HSE06 run on tetragonal MnLi2SiSe4 in I-4 finished: maximum local spin moment = 4.470 μ_B
HSE03 run on VSn2PtS8 in P2/m (remark: doubtful: the run may have ended in a false, metastable or unconverged electronic or spin state) finished: maximum local spin moment = 1.602 μ_B
HSE06 run on orthorhombic InMoO4 in Cmmm finished: maximum local spin moment = 0.916 μ_B
GGA-PBEsol run on LaV2O6 in C2/m, +1.5% biaxial strain in the (010) plane finished: maximum local spin moment = 0.356 μ_B, elastic strain energy = 1.273 meV per atom, mean in-plane stress σ∥ (positive = tensile) = 1.021 GPa